{"formula": "monoclinic C6GaIn3Tl4", "sg": "Pm", "xc": "DFT-PBEsol", "remark": "doubtful: the cell and its end members may not have kept one structure", "mixing energy relative to In3Ga5C6 and Tl5In3C6 in the Pm structure [meV/atom]": 23.20}